{"formula": "rhombohedral Bi2Se3", "sg": "#166", "case": "ε_biax = +2% in the (0001) plane, all other strains zero", "xc": "PBE+D3(BJ)", "theoretical smallest direct gap [eV]": 0.151, "lab value": "unstrained Bi2Se3 (tetradymite, R-3m): band gap = 0.27 eV (298 K)"}
{"formula": "ordered GaTe0.5Se0.5", "case": "freestanding sheet", "xc": "HSE06", "remark": "doubtful", "E_vac − E_VBM [eV]": 6.04}
{"formula": "W3MoS2Se6", "sg": "P3m1", "case": "-2% uniaxial strain along [1-100]", "xc": "PET-OMAD-S+D3(BJ) (machine-learned potential)", "cell volume per atom [Å³ per atom]": 18.0}
{"formula": "SiGe7", "sg": "P-43m", "xc": "HSE06", "theoretical band gap [eV]": 0.80}